We ran LAK on fcc Pt and found that its DOS near E<sub>F</sub> (about ±0.4 eV) is 1.476 states/eV per atom.

We ran DFT-PBEsol on MnAg<sub>6</sub>O<sub>4</sub> [P6<sub>3</sub>mc, #186] (remark: doubtful) and found that its DOS near E<sub>F</sub> (about ±0.4 eV) is 0.209 states/eV per atom.

When AuIn5S8 [F-43m] is calculated with DFT-PBEsol (remark: doubtful), the DOS near E<sub>F</sub> (about ±0.4 eV) is 0.053 states/eV per atom.

We ran vdW-DF-cx on MgSn<sub>2</sub>Cd<sub>3</sub>O<sub>6</sub> [P4mm, #99] (remark: doubtful: the average over energy may be far from the value at the Fermi level itself, and can even change the other way) and found that its DOS near E<sub>F</sub> (about ±0.4 eV) is 0.078 states/eV per atom.

We ran DFT-PBEsol on V2TaMoS8 [P-6m2] (+2.25% biaxial strain in the (0001) plane) and found that its DOS near E<sub>F</sub> (about ±0.4 eV) is 0.420 states/eV per atom, its near-E<sub>F</sub> spin polarization is -19.74 % and its maximum local spin moment is 0.972 μ_B.

When Sb<sub>2</sub>PCl [P3m1, #156] (at p = 1.5 GPa) is calculated with DFT-PBEsol (remark: doubtful), the DOS near E<sub>F</sub> (about ±0.4 eV) is 0.339 states/eV per atom.

When Hf5ZrN6 [C2/m] is calculated with DFT-PBEsol, the DOS near E<sub>F</sub> (about ±0.4 eV) is 0.297 states/eV per atom.

We ran DFT (LDA) on AlGa<sub>3</sub>In<sub>2</sub>P<sub>6</sub> [Cm, #8] (remark: doubtful: the average over energy may be far from the value at the Fermi level itself, and can even change the other way) and found that its DOS near E<sub>F</sub> (about ±0.4 eV) is 0.279 states/eV per atom.

When Sn<sub>4</sub>S<sub>3</sub>Se<sub>5</sub> [P3m1, #156] (using the Mo<sub>4</sub>S<sub>3</sub>Se<sub>5</sub> cell parameters) is calculated with r2SCAN+rVV10 (remark: doubtful), the DOS near E<sub>F</sub> (about ±0.4 eV) is 0.512 states/eV per atom.

We ran DFT (r2SCAN) on TaWS<sub>2</sub>Se<sub>2</sub> [P3m1, #156] and found that its DOS near E<sub>F</sub> (about ±0.4 eV) is 0.329 states/eV per atom.

When NaCu3Ru2S6 [C2/m] is calculated with MS2, the DOS near E<sub>F</sub> (about ±0.4 eV) is 0.479 states/eV per atom.

When CuCo5S8 [F-43m] (+1% biaxial strain in the (111) plane, other dimensions held) is calculated with DFT-PBEsol, the DOS near E<sub>F</sub> (about ±0.4 eV) is 0.574 states/eV per atom, the E<sub>strain</sub> is 2.602 meV per atom and the mean biaxial stress (tension positive) is 2.996 GPa.

When PtRuMn<sub>2</sub>Sb<sub>2</sub> [Pmn2<sub>1</sub>, #31] is calculated with optB88-vdW, the DOS near E<sub>F</sub> (about ±0.4 eV) is 0.701 states/eV per atom, the near-E<sub>F</sub> spin polarization is -7.66 % and the maximum local spin moment is 3.210 μ_B.

When Zn<sub>3</sub>O<sub>4</sub> [Fd-3m, #227] (under biaxial strain of +2.4% in the (111) plane) is calculated with RPBE, the DOS near E<sub>F</sub> (about ±0.4 eV) is 0.886 states/eV per atom, the E<sub>strain</sub> is 8.416 meV per atom and the mean biaxial stress (tension positive) is 4.604 GPa.

We ran DFT-PBEsol on PdSe [P4<sub>2</sub>/m, #84] (-1% uniaxial strain parallel to [100]) and found that its DOS near E<sub>F</sub> (about ±0.4 eV) is 0.221 states/eV per atom, its E<sub>strain</sub> is 0.428 meV per atom and its uniaxial stress (tension positive) is -0.669 GPa.

When NiCo<sub>3</sub>Ge<sub>2</sub> [Pm, #6] is calculated with DFT-PBEsol, the DOS near E<sub>F</sub> (about ±0.4 eV) is 0.941 states/eV per atom, the near-E<sub>F</sub> spin polarization is -24.36 % and the maximum local spin moment is 0.655 μ_B.

We ran DFT-PBE on NbTa<sub>5</sub>N<sub>6</sub> [R3, #146] (at p = 6 GPa) and found that its DOS near E<sub>F</sub> (about ±0.4 eV) is 0.247 states/eV per atom.

When NiPtSi<sub>2</sub> [Pmc2<sub>1</sub>, #26] is calculated with RPBE (remark: doubtful: the average over energy may be far from the value at the Fermi level itself, and can even change the other way), the DOS near E<sub>F</sub> (about ±0.4 eV) is 0.291 states/eV per atom.

When Ti<sub>2</sub>Al<sub>3</sub>N<sub>3</sub>O<sub>4</sub> [I-4m2, #119] is calculated with DFT (LDA) (remark: doubtful), the DOS near E<sub>F</sub> (about ±0.4 eV) is 0.330 states/eV per atom.

When Mo<sub>2</sub>W<sub>2</sub>SeTe<sub>7</sub> [Pm, #6] is calculated with r2SCAN+SOC, the DOS near E<sub>F</sub> (about ±0.4 eV) is 0.248 states/eV per atom.

When spinel Co<sub>2</sub>FeS<sub>4</sub> is calculated with WC, the DOS near E<sub>F</sub> (about ±0.4 eV) is 0.668 states/eV per atom.

When Ru<sub>3</sub>CoSi<sub>8</sub> [R-3m, #166] is calculated with BLYP, the DOS near E<sub>F</sub> (about ±0.4 eV) is 0.424 states/eV per atom.

We ran WC on Al<sub>7</sub>GaAs<sub>8</sub> [C2/m, #12] (-1.5% uniaxial strain parallel to [100]) and found that its DOS near E<sub>F</sub> (about ±0.4 eV) is 0.214 states/eV per atom.

We ran DFT-PBEsol on WVO<sub>5</sub> [Pmn2<sub>1</sub>, #31] (ferromagnetic configuration) (remark: doubtful) and found that its DOS near E<sub>F</sub> (about ±0.4 eV) is 0.256 states/eV per atom and its near-E<sub>F</sub> spin polarization is 63.40 %.